At the HSE06 level, Ni2Cu4Al9 in P-3m1 (at 20 GPa) shows a density of states within about 0.4 eV of the Fermi level of 0.159 states/eV per atom.